DFT results

a-Al2O3 slab with 7.2 surface OH per nm², reaction C2H3O2* + H2 → AcOH + H* at a full inhibitor layer of acetic acid (bound by AcOH + OH* → C2H3O2* + H2O; 5.4 per nm²), at a gas pressure of 10 Pa, in a 1.11 nm² simulation cell / transition-state theory on r²SCAN+rVV10 (remark: this method missed its lab check on layers' densities and losses; one patch of a glass that a learned potential made; the loss may only thin the layer; the reference surface relaxed to a lower form; the slab has a lower form) / log10(r_net / s⁻¹) per site at 150 °C, competing reactions neglected: -16.1 / log10(r_net / s⁻¹) per site at 250 °C, competing reactions neglected: -11.7 / log10(r_net / s⁻¹) per site at 350 °C, competing reactions neglected: -8.9 / log10(r_net / s⁻¹) per site at 450 °C, competing reactions neglected: -7.1
clean Ru(0001) surface, reaction [C6H6N]* + RuCpEt(CO)2 → [C6H6N]Ru(C5H5)Et(CO)* + CO (RuCpEt(CO)2 = dicarbonyl(cyclopentadienyl)(ethyl)ruthenium) at a full inhibitor layer of aniline (bound by aniline → C6H6N* + ½ H2; 1.9 per nm²), at a gas pressure of 10 Pa, in a 1.57 nm² simulation cell / transition-state theory on rev-vdW-DF2//r²SCAN+rVV10 (remark: not checked against measurements; with estimated vibrations) / log10(r_net / s⁻¹) per site at 150 °C, competing reactions neglected: -14.7 / log10(r_net / s⁻¹) per site at 250 °C, competing reactions neglected: -10.6 / log10(r_net / s⁻¹) per site at 350 °C, competing reactions neglected: -9.3
bare TiN(100), reaction MoCl5 → MoCl4* + Cl* at a full inhibitor layer of bis(dimethylamino)dimethylsilane (bound by SiMe2(NMe2)2 → SiC4H12N* + C2H6N*; 1.1 per nm²), 1.78 nm² cell, gas at 10 Pa / transition-state theory on r²SCAN+rVV10 (remark: not checked against measurements; from a constrained structure, not a true saddle; other bonds change too; the product can fall back, so it assumes a further step that takes 1 s; with estimated vibrations) / log10(r_net / s⁻¹) per site at 250 °C, competing reactions neglected: 0.0 / log10(r_net / s⁻¹) per site at 400 °C, competing reactions neglected: 0.1 / log10(r_net / s⁻¹) per site at 550 °C, competing reactions neglected: 0.2
clean Co(0001) surface, reaction MoCl5 → MoCl4* + Cl* at a full inhibitor layer of 3-hexyne (bound by hexyne → C6H9* + ½ H2; 3.4 per nm²), less one molecule per cell,, at a gas pressure of 10 Pa, in a 1.47 nm² simulation cell / transition-state theory on rev-vdW-DF2//r²SCAN+rVV10 (remark: not checked against measurements; its electronic state is in doubt; no saddle was found; the product can fall back, so it assumes a further step that takes 1 s; the products lie above the transition state; with estimated vibrations) / log10(r_net / s⁻¹) per site at 250 °C, competing reactions neglected: 0.0 / log10(r_net / s⁻¹) per site at 400 °C, competing reactions neglected: 0.0 / log10(r_net / s⁻¹) per site at 550 °C, competing reactions neglected: -0.4
amorphous SiO2 with 4.1 OH per nm², reaction OH* + nPrCOOH → C4H7O2* + H2O (nPrCOOH = butanoic acid), 1.45 nm² cell, gas at 10 Pa / transition-state theory on r²SCAN+rVV10 (remark: this method missed its lab check on sticking probabilities; one patch of a glass that a learned potential made; the slab has a lower form) / log10(r_net / s⁻¹) per site at 150 °C, competing reactions neglected: 0.3 / log10(r_net / s⁻¹) per site at 250 °C, competing reactions neglected: 0.4 / log10(r_net / s⁻¹) per site at 350 °C, competing reactions neglected: 0.0 / log10(r_net / s⁻¹) per site at 450 °C, competing reactions neglected: -0.2
bare W(110), reaction Hf(NEtMe)4 → C12H31HfN4* + H* (by C-H scission; Hf(NEtMe)4 = tetrakis(ethylmethylamido)hafnium), 1.13 nm² cell, gas at 10 Pa / transition-state theory on optB88-vdW//r²SCAN+rVV10 (remark: r2SCAN+rVV10 missed its lab check on sticking probabilities; crowded by its periodic images) / log10(r_net / s⁻¹) per site at 150 °C, competing reactions neglected: 4.1 / log10(r_net / s⁻¹) per site at 250 °C, competing reactions neglected: 4.1 / log10(r_net / s⁻¹) per site at 350 °C, competing reactions neglected: 4.0 / log10(r_net / s⁻¹) per site at 450 °C, competing reactions neglected: 4.0
a-HfO2 slab with 6.7 surface OH per nm², reaction MoCl5 → MoCl4* + Cl* at a full inhibitor layer of acetic acid (bound by AcOH + OH* → C2H3O2* + H2O; 6.7 per nm²), at a gas pressure of 10 Pa, in a 1.19 nm² simulation cell / transition-state theory on optB88-vdW//r²SCAN+rVV10 (remark: not checked against measurements; from a constrained structure, not a true saddle; one patch of a glass that a learned potential made; the final products' energy is unknown; with estimated vibrations) / log10(r_net / s⁻¹) per site at 250 °C, competing reactions neglected: -37.4 / log10(r_net / s⁻¹) per site at 400 °C, competing reactions neglected: -29.5 / log10(r_net / s⁻¹) per site at 550 °C, competing reactions neglected: -24.5
amorphous Si3N4 with surface densities of 4.3 NH2 and 4.3 NH per nm², reaction [C2H2N3]* + Ru(EtCp)2 → EtCp* + [C2H2N3]Ru(EtCp) (Ru(EtCp)2 = bis(ethylcyclopentadienyl)ruthenium) at a full inhibitor layer of 1,2,4-triazole (bound by triazole + NH2* → C2H2N3* + NH3; 3.4 per nm²), at a gas pressure of 10 Pa, in a 1.16 nm² simulation cell / transition-state theory on r²SCAN+rVV10 (remark: not checked against measurements; from a constrained structure, not a true saddle; its edge-sharing tetrahedra may be unusually reactive; one patch of a glass that a learned potential made; the final products' energy is unknown; the slab has a lower form; with estimated vibrations) / log10(r_net / s⁻¹) per site at 150 °C, competing reactions neglected: -50.8 / log10(r_net / s⁻¹) per site at 250 °C, competing reactions neglected: -41.4 / log10(r_net / s⁻¹) per site at 350 °C, competing reactions neglected: -34.9
a-Ta2O5 slab with 4.7 surface OH per nm², reaction [C4H9S]* + Ru(EtCp)2 → EtCp* + [C4H9S]Ru(EtCp) (Ru(EtCp)2 = bis(ethylcyclopentadienyl)ruthenium) at a full inhibitor layer of butanethiol (bound by BuSH + OH* → C4H9S* + H2O; 3.1 per nm²), less one molecule per cell,, at a gas pressure of 10 Pa, in a 1.27 nm² simulation cell / transition-state theory on r²SCAN+rVV10 (remark: not checked against measurements; from a constrained structure, not a true saddle; one patch of a glass that a learned potential made; the products lie above the transition state; the slab has a lower form; with estimated vibrations) / log10(r_net / s⁻¹) per site at 150 °C, competing reactions neglected: -16.1 / log10(r_net / s⁻¹) per site at 250 °C, competing reactions neglected: -12.7 / log10(r_net / s⁻¹) per site at 350 °C, competing reactions neglected: -11.0
clean Mo(110) surface, reaction HfCl4 → HfCl3* + Cl* at a full inhibitor layer of acetic acid (bound by AcOH → C2H3O* + O* + ½ H2; 3.9 per nm²), less one molecule per cell,, at a gas pressure of 10 Pa, in a 1.54 nm² simulation cell / transition-state theory on optB88-vdW//r²SCAN+rVV10 (remark: not checked against measurements; from a constrained structure, not a true saddle; the product can fall back, so it assumes a further step that takes 1 s; with estimated vibrations) / log10(r_net / s⁻¹) per site at 150 °C, competing reactions neglected: 2.6 / log10(r_net / s⁻¹) per site at 250 °C, competing reactions neglected: 2.1 / log10(r_net / s⁻¹) per site at 350 °C, competing reactions neglected: 1.8
hydroxylated monoclinic ZrO2(-111), with 4.5 bridging OH per nm², reaction Mo(CO)6 → Mo(CO)5* + CO, 1.33 nm² cell, gas at 10 Pa / transition-state theory on HSE06-D3(BJ)//r²SCAN+rVV10 (remark: r2SCAN+rVV10 missed its lab check on sticking probabilities) / log10(r_net / s⁻¹) per site at 150 °C, competing reactions neglected: -4.2 / log10(r_net / s⁻¹) per site at 250 °C, competing reactions neglected: -3.5 / log10(r_net / s⁻¹) per site at 350 °C, competing reactions neglected: -3.0 / log10(r_net / s⁻¹) per site at 450 °C, competing reactions neglected: -2.6
Cu2O(100) model of the Cu native oxide, with 5.6 bridging OH sites per nm², reaction O-[C3H9Si]* + HfCl4 → O-HfCl3* + [C3H9Si]Cl at a full inhibitor layer of (dimethylamino)trimethylsilane (bound by SiMe3(NMe2) + H* → SiC3H9* + C2H7N; 2.8 per nm²), at a gas pressure of 10 Pa, in a 1.43 nm² simulation cell / transition-state theory on rev-vdW-DF2//r²SCAN+rVV10 (remark: not checked against measurements; other bonds change too; with estimated vibrations) / log10(r_net / s⁻¹) per site at 150 °C, competing reactions neglected: -25.9 / log10(r_net / s⁻¹) per site at 250 °C, competing reactions neglected: -21.2 / log10(r_net / s⁻¹) per site at 350 °C, competing reactions neglected: -18.1
Cl-terminated Si0.5Ge0.5(100)-(2×1) (one Cl per dimer atom), reaction Cl* + Si2H6 → H* + SiH2(SiH3)Cl, at a gas pressure of 10 Pa, in a 1.22 nm² simulation cell / transition-state theory on HSE06-D3(BJ)//r²SCAN+rVV10 (remark: r2SCAN+rVV10 missed its lab check on sticking probabilities; a lower path may exist; a lower, reacted state exists; one random arrangement of the alloy) / log10(r_net / s⁻¹) per site at 150 °C, competing reactions neglected: -13.0 / log10(r_net / s⁻¹) per site at 250 °C, competing reactions neglected: -10.4 / log10(r_net / s⁻¹) per site at 350 °C, competing reactions neglected: -8.6 / log10(r_net / s⁻¹) per site at 450 °C, competing reactions neglected: -7.3
a-TiO2 slab with 4.1 surface OH per nm², reaction O-H* + MoCl5 → O-MoCl4* + HCl at a full inhibitor layer of butylphosphonic acid (bound by BuPO3H2 + OH* → PC4H10O3* + H2O; 3.4 per nm²), less one molecule per cell,, at a gas pressure of 10 Pa, in a 1.46 nm² simulation cell / transition-state theory on r²SCAN+rVV10 (remark: not checked against measurements; from a constrained structure, not a true saddle; one patch of a glass that a learned potential made; the reference layer relaxed to a lower form; with estimated vibrations) / log10(r_net / s⁻¹) per site at 250 °C, competing reactions neglected: -8.2 / log10(r_net / s⁻¹) per site at 400 °C, competing reactions neglected: -6.5 / log10(r_net / s⁻¹) per site at 550 °C, competing reactions neglected: -5.5
Si(100)-(2×1), with one H on each dimer atom, reaction Si-H* + PH3 → Si-PH2* + H2, 1.18 nm² cell, gas at 10 Pa / transition-state theory on HSE06-D3(BJ)//r²SCAN+rVV10 (remark: r2SCAN+rVV10 missed its lab check on sticking probabilities; with estimated vibrations) / log10(r_net / s⁻¹) per site at 150 °C, competing reactions neglected: -20.7 / log10(r_net / s⁻¹) per site at 250 °C, competing reactions neglected: -16.5 / log10(r_net / s⁻¹) per site at 350 °C, competing reactions neglected: -13.6 / log10(r_net / s⁻¹) per site at 450 °C, competing reactions neglected: -11.5
clean Cu(111) surface, reaction RuO4 → RuO3* + O* at a full inhibitor layer of methanethiol (bound by MeSH → CH3S* + ½ H2; 6.1 per nm²), less one molecule per cell,, at a gas pressure of 10 Pa, in a 1.48 nm² simulation cell / transition-state theory on r²SCAN+rVV10 (remark: not checked against measurements; an unconfirmed saddle; the inhibitors move aside, over an unknown barrier; the product can fall back, so it assumes a further step that takes 1 s; with estimated vibrations) / log10(r_net / s⁻¹) per site at 150 °C, competing reactions neglected: -6.6 / log10(r_net / s⁻¹) per site at 250 °C, competing reactions neglected: -5.2 / log10(r_net / s⁻¹) per site at 350 °C, competing reactions neglected: -4.2